Simulation summary

1. Fe2Co2Ga [R-3m, no. 166]: DFT-r2SCAN incompressibility 173 GPa
2. Ga6AsP5 [R3, no. 146]: PET-OMAD-S (machine-learned potential) incompressibility 76 GPa